Simulation summary

tetragonal ordered MgCuAs0.75P0.25 in I4mm by r²SCAN -> ΔEf -0.44 eV/atom
triclinic ordered AuSn0.75Ge0.25As in P1 by HSE06 -> ΔEf -0.09 eV/atom